Calculated properties

- vanadium oxide VO [Pmmn, #59]: HSE06+D3 largest atomic moment 2.11 μB, magnetisation 0.00 T, lead of parallel spins over the best other order -415 meV per magnetic atom
- tungsten rhenium boride WRe₂B [Pnma, #62], ISPIN = 1: DFT-r2SCAN density 18.63 g/cm³, cohesive energy 7.55 eV/atom, states at Fermi level 0.46 per eV per atom
- Ag₅Ni₂Sb₂O₁₀ [C2/m, #12]: DFT-r2SCAN largest atomic moment 1.64 μB, magnetisation 0.00 T, lead of parallel spins over the best other order -2 meV per magnetic atom
- lanthanum rhodium bismuth telluride La₁₃Rh₄Bi₉Te₄ [R3, #146]: DFT-r2SCAN energy of formation -1.31 eV per atom
- intermetallic GdAuSn [P6₃mc, #186]: DFT-r2SCAN energy of formation -0.88 eV per atom
- intermetallic TmPtCu₃In [R3m, #160]: DFT-r2SCAN density 11.75 g/cm³, energy above competing phases 24 meV/atom, states at Fermi level 0.41 per eV per atom
- barium strontium chromium fluoride BaSrCrF₆ [Pmmm, #47], transition: Néel: r2SCAN+U fit to orders, mean field mean-field Néel temperature by the fit to orders 128 K
- FePO4·H2O [C2/c]: r2SCAN+U density 3.19 g/cm³, energy above competing phases -23 meV/atom
- iridium palladium phosphide Ir₄Pd₂P₃ [I4/mmm, #139]: DFT-r2SCAN volume 14.6 Å³ per atom
- intermetallic YPt₂In [R-3m, #166], ISPIN = 1: DFT-r2SCAN volume 20.1 Å³ per atom
- gadolinium osmium germanide Gd₂OsGe [Amm2, #38]: DFT-r2SCAN calculated band gap 0.00 eV
- intermetallic ScFe₆Ga₆ [Immm, #71], double counting: fixed, kelvin: 600: PBEsol+DMFT at 600 K with a fixed double counting, paramagnetic paramagnet's gap by DMFT 0.0 eV, mass enhancement by DMFT 3.8, electronic heat capacity coefficient γ by DMFT, per formula unit 233.3 mJ/(mol K²), paramagnet's largest lasting local moment along one axis by DMFT 1.5 μB, largest instantaneous local moment along one axis by DMFT 2.19 μB